SrCaNi4As4 in C2/m, (010) surface, 8.2 Å film by GGA-PBEsol -> electronic density of states near the Fermi level (within about 0.2 eV) 0.574 states/eV per atom
ordered Y₃In₀.₅Al₀.₅N₄ in C2/m by GGA-PBEsol -> lattice parameter along the a axis 21.68 angstrom, lattice parameter b 3.383 angstrom, c 5.842 angstrom, β (conventional cell) 94.87 degrees
PbSiN₂ in P3m1, two-dimensional structure, 3L by PBE+D3(BJ) -> average nearest-neighbor distance ⟨dNN⟩ 1.889 angstrom, height difference Δz between the highest and lowest atoms 17.89 angstrom, average layer spacing d_avg 7.188 angstrom
SrF₂ (010) surface in Pnma, d_slab = 5.7 Å by HSE06@PBE -> EA 1.05 eV